| Formula | Case | Theory | Remark | Result |
|---|---|---|---|---|
| beta-Si<sub>3</sub>N<sub>4</sub> | (Al<sub>Si</sub>–C<sub>Si</sub>) defect complex, net spin 2 μB at charge +1 and 1 μB at charge 0 | r²SCAN | the same atoms are lower as another defect; one charge would lose its carrier to a band; from an extrapolated curve; such barriers missed their lab check, and real ones can be far lower | classical capture barrier from the configuration-coordinate curves (hole capture at charge 0) 0.35 eV; Marcus capture barrier (hole capture at charge 0) 0.36 eV |
| an adlayer of CO on Al-terminated Ni2Al3(10-11) | 1.21 nm² cell | rev-vdW-DF2 | - | work function (9.9 per nm²) 5.12 eV; mean Bader charge per adsorbate (9.9 per nm²) -0.70 e; work function (12.4 per nm²) 5.45 eV; mean Bader charge per adsorbate (12.4 per nm²) -0.52 e |
| WSi<sub>2</sub> film grown by thermal ALD from sequential WO<sub>2</sub>Cl<sub>2</sub> and SiH<sub>4</sub> exposures, in that order, on Si-terminated tetragonal-phase WSi<sub>2</sub>(112) | doses: 10 Pa for 2 s then 100 Pa for 10 s, with 5 s purges | a mean-field microkinetic model on RPBE//rev-vdW-DF2 (worse than guessing on published processes) | this model missed its lab check; some by-products' volatility is assumed; saturation is unsure, as dense layers rebuild the surface; no growth of WSi2, with solid SiO2 favoured; that may be false, as this functional puts deposition too far uphill | net Si growth per cycle (100 °C) 0.00 atoms/nm²; net W growth per cycle (100 °C) 0.0072 atoms/nm²; net Si growth per cycle (300 °C) 0.032 atoms/nm²; net W growth per cycle (300 °C) 0.00 atoms/nm² |
| adsorbate-free monoclinic HfO<sub>2</sub>(-111) | band of the C-H stretch of CH3 bonded to N (the lower in wavenumber of 2 such; one mode per cell) at the reacting site after the step SiMe2(NMe2)2 → SiMe2(NMe2)* + NMe2*, 1.3 nm² cell | PBEsol | not checked against measurements; the product may have lower forms; rough, from few k-points | infrared intensity (per cell, summed over both in-plane directions) 12 km/mol |